{"compound": "Ag3Cu3Sn2", "space_group": "Pm", "method": "PET-OMAD-S (machine-learned potential)", "V/N [Å³/atom]": 16}